Formula & Space group & Theory & Remark & Result \\
\hline
Mn2Cr5O12 & Cc & r2SCAN+U & - & maximum on-site magnetic moment 2.88 μ_B; saturation magnetization 1.24 T; energy change from FM to the most stable non-FM ordering 16.9 meV per magnetic atom \\
Hg7Mn3F20 & R-3m & r2SCAN+U & - & maximum on-site magnetic moment 4.30 μ_B; saturation magnetization 0.00 T; magnitude of the spin polarisation P at the Fermi energy 0.0 %; energy change from FM to the most stable non-FM ordering -4 meV per magnetic atom \\
cubic Fe3Rh5 intermetallic & Im-3m, cubic & r²SCAN & - & maximum on-site magnetic moment 3.48 μ_B; saturation magnetization 1.62 T; magnitude of the spin polarisation P at the Fermi energy 64 %; energy change from FM to the most stable non-FM ordering 41 meV per magnetic atom \\
tetragonal GdCuGa3 intermetallic & I4mm, tetragonal & r²SCAN & the magnetic order is undecided & maximum on-site magnetic moment 7.09 μ_B; saturation magnetization 0.93 T; magnitude of the spin polarisation P at the Fermi energy 15 %; energy change from FM to the most stable non-FM ordering 1 meV per magnetic atom \\
trigonal chromium iridium nitride Cr2IrN & P-3m1, trigonal & r²SCAN & - & maximum on-site magnetic moment 1.89 μ_B; saturation magnetization 0.00 T; magnitude of the spin polarisation P at the Fermi energy 0.0 %; energy change from FM to the most stable non-FM ordering -233 meV per magnetic atom \\
tetragonal PuB2C2 & P4/mbm, tetragonal & r²SCAN & - & maximum on-site magnetic moment 4.76 μ_B; saturation magnetization 0.00 T; magnitude of the spin polarisation P at the Fermi energy 0.0 %; energy change from FM to the most stable non-FM ordering -23 meV per magnetic atom \\
orthorhombic manganese zirconium nitride MnZr2N3 & Immm, orthorhombic & r²SCAN & - & maximum on-site magnetic moment 2.07 μ_B; saturation magnetization 0.00 T; magnitude of the spin polarisation P at the Fermi energy 0.0 %; energy change from FM to the most stable non-FM ordering -24 meV per magnetic atom \\
BaCrIr5P2 & P4/mmm & r²SCAN & - & maximum on-site magnetic moment 2.05 μ_B; saturation magnetization 0.00 T; magnitude of the spin polarisation P at the Fermi energy 0.0 %; energy change from FM to the most stable non-FM ordering -1 meV per magnetic atom \\